First-principles data

Co₃Mo₄ (space group Cmmm, no. 65), neutral cobalt-on-molybdenum antisite defect (14-fold site), calculated in a cell of 28 atoms by HSE06 → average DOS within approximately ±0.4 eV of the Fermi level 0.551 states/eV per atom, spin polarisation in the vicinity of the Fermi level 2.33 %, total magnetic moment per cell 27.37 Bohr magnetons, maximum spin magnetic moment on a single atom 2.087 Bohr magnetons
BaCu2Al3 (space group Cmcm) by r2SCAN → average DOS within approximately ±0.4 eV of the Fermi level 0.263 states/eV per atom
CrB-type MoB, gold dopant on a molybdenum site, 25% Au substitution by HSE06 → average DOS within approximately ±0.4 eV of the Fermi level 0.246 states/eV per atom
Ti2Ni3Si4 (space group Cmce) by WC → average DOS within approximately ±0.4 eV of the Fermi level 0.473 states/eV per atom
Al₇Sr₂Si (space group P4̄m2, no. 115), neutral aluminum vacancy (site 4 of 5), calculated in a cell of 40 atoms by r²SCAN+D4 → average DOS within approximately ±0.4 eV of the Fermi level 0.283 states/eV per atom
GaZn₂Ru₄Ge (space group P4/mmm, no. 123), silicon dopant on a germanium site, site fraction 1/4 by rev-vdW-DF2 → average DOS within approximately ±0.4 eV of the Fermi level 0.991 states/eV per atom
CuSbAs₂ (space group I4̄2d, no. 122), tin dopant on an antimony site, site fraction 1/8 by PBEsol → average DOS within approximately ±0.4 eV of the Fermi level 0.217 states/eV per atom
La₈GeSe₇ (space group I4/mmm, no. 139) by HISS → average DOS within approximately ±0.4 eV of the Fermi level 0.418 states/eV per atom
Al₉Ni₂ (space group P2₁/c, no. 14), neutral aluminum vacancy (site 5 of 5), calculated in a cell of 44 atoms by LDA → average DOS within approximately ±0.4 eV of the Fermi level 0.315 states/eV per atom
Ta2SiGe (space group Pmm2) by WC → average DOS within approximately ±0.4 eV of the Fermi level 0.401 states/eV per atom
Ni₂DyGe₂ (space group I4/mmm, no. 139), silicon dopant on a germanium site, 25% Si substitution by HSE06 → average DOS within approximately ±0.4 eV of the Fermi level 0.435 states/eV per atom, spin polarisation in the vicinity of the Fermi level -5.71 %, total magnetic moment per cell 10.25 Bohr magnetons, maximum spin magnetic moment on a single atom 5.064 Bohr magnetons
HgAgF₆ (space group P1̄, no. 2), neutral fluorine interstitial, calculated in a cell of 32 atoms by HSE06 → average DOS within approximately ±0.4 eV of the Fermi level 0.125 states/eV per atom
CuPd₃Se₆ (space group R3, no. 146), chlorine dopant on a selenium site (site 1 of 2), site fraction 1/24 by HSE06 → average DOS within approximately ±0.4 eV of the Fermi level 0.312 states/eV per atom
A15 Mo₃Ge, niobium dopant on a germanium site, 25% Nb substitution by PBEsol → average DOS within approximately ±0.4 eV of the Fermi level 0.580 states/eV per atom
AgSr₃ (space group R3̄c, no. 167) by PBEsol → average DOS within approximately ±0.4 eV of the Fermi level 0.899 states/eV per atom
Fe3O4 (space group I41/amd), Pb substituting for Fe (6-fold site), 1 in 12 by TM → average DOS within approximately ±0.4 eV of the Fermi level 0.611 states/eV per atom, spin polarisation in the vicinity of the Fermi level -64.79 %, total magnetic moment per cell 50 Bohr magnetons, maximum spin magnetic moment on a single atom 3.954 Bohr magnetons
Ta3Ge2 (space group P4/mbm), neutral C interstitial, 30-atom cell by PBEsol → average DOS within approximately ±0.4 eV of the Fermi level 0.529 states/eV per atom
LaTi2Ir2 (space group I4/mmm) by PBEsol → average DOS within approximately ±0.4 eV of the Fermi level 0.880 states/eV per atom
Mn5Si3-type Zr₅Si₃ (space group P6₃/mcm, no. 193) by HISS → average DOS within approximately ±0.4 eV of the Fermi level 0.334 states/eV per atom
W3Mo2GeSi9 (space group Fmm2) by PBEsol → average DOS within approximately ±0.4 eV of the Fermi level 0.137 states/eV per atom
Hf3Zr2N5 (space group Cm) by optB88-vdW → average DOS within approximately ±0.4 eV of the Fermi level 0.335 states/eV per atom
Sn₄InCu₃Sr₂ (space group C222, no. 21) by MS0 → average DOS within approximately ±0.4 eV of the Fermi level 0.307 states/eV per atom
Sc3Cu2In (space group P4/mmm) by BLYP → average DOS within approximately ±0.4 eV of the Fermi level 0.882 states/eV per atom
Pt5Ag6 (space group C2/m) by r²SCAN+SOC → average DOS within approximately ±0.4 eV of the Fermi level 0.493 states/eV per atom